Calculated properties

Compound & Case & Functional & Remark & Result \\
\hline
Pca2_1 Hf0.5Zr0.5O2:(Al,Sc) with 6.25% Al and 6.25% Sc on the cation sublattice and 3.12% charge-compensating V_O on the O sublattice & stress-free, one Hf14Zr14Al2Sc2O62 SQS, monodomain, 1 = long axis, 3 = polarization direction with fluorite as the nonpolar reference & r²SCAN & not checked against measurements; a more distorted form of the stress-free polar phase is lower & effective piezoelectric coefficient d33,f of a clamped film along c -5.51 pm/V \\
polar orthorhombic Hf0.5Zr0.5O2 (space group Pca2₁) & (111)-oriented film, ε = -1% (biaxial), one Hf16Zr16O64 special quasirandom structure, monodomain, x1 along the long cell axis, x3 along P referenced to fluorite & r2SCAN+rVV10 & not checked against measurements & d33,eff of a clamped film along the film normal -2.58 pm/V \\
polar orthorhombic (Pca21) ZrO2 with Zn on 3.12% of the cation sites and compensating vacancies on 1.56% of the O sites & (111) film at -2% biaxial strain, one quasi-random Zr31ZnO63 cell, single domain, axis 1 the long one and 3 along the polarization as counted from fluorite & r2SCAN+rVV10 & not checked against measurements & d33,eff of a clamped film along the film normal -4.08 pm/V \\
vacancy-compensated Ba-doped Pca2₁ Hf0.5Zr0.5O2, Ba on 3.12% of cation sites and vacancies on 1.56% of O sites & (001)-oriented film, ε = -2% (biaxial), one Zr16Hf15BaO63 special quasirandom structure, monodomain, x1 along the long cell axis, x3 along P referenced to fluorite & r2SCAN+rVV10 & not checked against measurements; functionals disagree widely & d33,eff of a clamped film along the film normal -2.55 pm/V \\
vacancy-compensated Ca-doped Pca2₁ ZrO2, Ca on 3.12% of cation sites and vacancies on 1.56% of O sites & (111)-oriented film, ε = -2% (biaxial), one Zr31CaO63 special quasirandom structure, monodomain, x1 along the long cell axis, x3 along P referenced to fluorite & PBEsol & not checked against measurements & d33,eff of a clamped film along the film normal -4.31 pm/V \\
polar orthorhombic (Pca21) ZrO2 with Ba on 3.12% of the cation sites and compensating vacancies on 1.56% of the O sites & (001) film at 0% biaxial strain, one quasi-random Zr31BaO63 cell, single domain, axis 1 the long one and 3 along the polarization as counted from fluorite & r2SCAN+rVV10 & not checked against measurements & d33,eff of a clamped film along the film normal -4.60 pm/V \\
vacancy-compensated Sr-doped Pca2₁ ZrO2, Sr on 3.12% of cation sites and vacancies on 1.56% of O sites & (111)-oriented film, ε = +3% (biaxial), one Zr31SrO63 special quasirandom structure, monodomain, x1 along the long cell axis, x3 along P referenced to fluorite & r²SCAN & not checked against measurements; the polar phase is strongly distorted & d33,eff of a clamped film along the film normal 11.37 pm/V \\
wurtzite GaN alloyed with Zn and Zr at 8.33% and 8.33% of the cation sites, respectively & (0001)-oriented film at -2% biaxial strain, single Ga40Zn4Zr4N48 special quasirandom structure, monodomain & PBEsol & the same calculation in r2SCAN+rVV10 missed its lab check & d33,eff of a clamped film along the film normal 2.28 pm/V \\
vacancy-compensated Sr-doped Pca2₁ Hf0.5Zr0.5O2, Sr on 6.25% of cation sites and vacancies on 3.12% of O sites & (111)-oriented film, ε = -2% (biaxial), one Hf15Zr15Sr2O62 special quasirandom structure, monodomain, x1 along the long cell axis, x3 along P referenced to fluorite & LDA & not checked against measurements & d33,eff of a clamped film along the film normal -5.82 pm/V \\
wurtzite AlN alloyed with Mg and Hf at 8.33% and 8.33% of the cation sites, respectively & (0001)-oriented film at -3% biaxial strain, single Al40Mg4Hf4N48 special quasirandom structure, monodomain & PBEsol & the same calculation in r2SCAN+rVV10 missed its lab check & d33,eff of a clamped film along the film normal 3.77 pm/V \\
wurtzite AlN with Ca on 16.7% of the cation sites and Ti on 16.7% of the cation sites & (0001) film at -2% biaxial strain, one quasi-random Al32Ca8Ti8N48 cell, single domain & r2SCAN+rVV10 & this method missed its lab check & d33,eff of a clamped film along the film normal 3.99 pm/V \\
vacancy-compensated Sr-doped Pca2₁ HfO2, Sr on 3.12% of cation sites and vacancies on 1.56% of O sites & (111)-oriented film, ε = -3% (biaxial), one Hf31SrO63 special quasirandom structure, monodomain, x1 along the long cell axis, x3 along P referenced to fluorite & r²SCAN & not checked against measurements & d33,eff of a clamped film along the film normal -4.69 pm/V \\
wz-Al0.67Sc0.33N with a cation-site La concentration of 16.7% & (0001)-oriented film at +3% biaxial strain, single Al24Sc16La8N48 special quasirandom structure, monodomain & LDA & the same calculation in r2SCAN+rVV10 missed its lab check & d33,eff of a clamped film along the film normal 19.74 pm/V \\
polar orthorhombic (Pca21) ZrO2 with Al on 12.5% of the cation sites and Ta on 12.5% of the cation sites & stress-free, one quasi-random Zr24Al4Ta4O64 cell, single domain, axis 1 the long one and 3 along the polarization as counted from fluorite & r²SCAN & not checked against measurements & effective piezoelectric coefficient d33,f of a clamped film along c -6.30 pm/V \\
nitrogen-doped polar orthorhombic ZrO2 (space group Pca2_1), N on 3.12% of anion sites, compensating V_O on 1.56% of O sites & monodomain (001) film under -2% biaxial epitaxial strain, Zr32O61N2 cell, long axis along 1, polarization (relative to fluorite) along 3 & r2SCAN+rVV10 & not checked against measurements; functionals disagree widely & d33,eff of a clamped film along the film normal -1.46 pm/V \\
wz-AlN with a cation-site Sc concentration of 33.3% & (0001)-oriented film at -2% biaxial strain, single Al32Sc16N48 special quasirandom structure, monodomain & PBEsol & not checked against measurements & d33,eff of a clamped film along the film normal 7.88 pm/V \\
wurtzite AlN alloyed with Ca and Si at 8.33% and 8.33% of the cation sites, respectively & (0001)-oriented film at -1% biaxial strain, single Al40Ca4Si4N48 special quasirandom structure, monodomain & LDA & the same calculation in r2SCAN+rVV10 missed its lab check & d33,eff of a clamped film along the film normal 4.22 pm/V \\
Hf0.5Zr0.5O2:(La,Ta) in the polar Pca2₁ phase, on 12.5% and 12.5% of cation sites respectively & stress-free, one Hf12Zr12La4Ta4O64 SQS, monodomain, 1 = long axis, 3 = polarization direction with fluorite as the nonpolar reference & r2SCAN+rVV10 & not checked against measurements; the polar phase is strongly distorted & effective piezoelectric coefficient d33,f of a clamped film along c -11.05 pm/V \\
vacancy-compensated Al-doped Pca2₁ Hf0.5Zr0.5O2, Al on 6.25% of cation sites and vacancies on 1.56% of O sites & (001)-oriented film, ε = +1% (biaxial), one Hf15Zr15Al2O63 special quasirandom structure, monodomain, x1 along the long cell axis, x3 along P referenced to fluorite & r²SCAN & not checked against measurements & d33,eff of a clamped film along the film normal -3.79 pm/V \\
wurtzite AlN with Sc on 8.33% of the cation sites & (0001) film at +2% biaxial strain, one quasi-random Al44Sc4N48 cell, single domain & r²SCAN & not checked against measurements & d33,eff of a clamped film along the film normal 7.84 pm/V \\
wz-GaN with a cation-site B concentration of 16.7% & (0001)-oriented film at +3% biaxial strain, single Ga40B8N48 special quasirandom structure, monodomain & LDA & the same calculation in r2SCAN+rVV10 missed its lab check & d33,eff of a clamped film along the film normal 2.96 pm/V \\
polar orthorhombic (Pca21) HfO2 with Ti on 6.25% of the cation sites & (111) film at -1% biaxial strain, one quasi-random Hf30Ti2O64 cell, single domain, axis 1 the long one and 3 along the polarization as counted from fluorite & PBEsol & not checked against measurements & d33,eff of a clamped film along the film normal -1.55 pm/V \\
wurtzite AlN alloyed with Zn and Hf at 8.33% and 8.33% of the cation sites, respectively & (0001)-oriented film at -2% biaxial strain, single Al40Zn4Hf4N48 special quasirandom structure, monodomain & PBEsol & the same calculation in r2SCAN+rVV10 missed its lab check & d33,eff of a clamped film along the film normal 4.25 pm/V \\
vacancy-compensated Al-doped Pca2₁ ZrO2, Al on 6.25% of cation sites and vacancies on 1.56% of O sites & (001)-oriented film, ε = +1% (biaxial), one Zr30Al2O63 special quasirandom structure, monodomain, x1 along the long cell axis, x3 along P referenced to fluorite & r²SCAN & not checked against measurements; the polar phase is strongly distorted & d33,eff of a clamped film along the film normal -3.38 pm/V \\